1. CdCl4Mg, two-dimensional (2D) nanosheet, isotropic in-plane strain of +1.5%: HSE06@PBE computed minimum direct band gap 5.705 eV